Calculated properties

near-interface B_C–H complex in the SiO2/4H-SiC(11-20) system, site 2.2 Å into 4H-SiC from slab interface 1 by DFT-r2SCAN (remark: one site in one model; one charge is only metastable; the passivant doesn't stay bonded at the defect; includes a wider rearrangement of the stack; its depth differs with its charge; the same calculation in HSE06 missed its lab check) => Et − Ev (+2/+1), 4H-SiC -0.36 eV, Et − Ev (+2/0), 4H-SiC -0.16 eV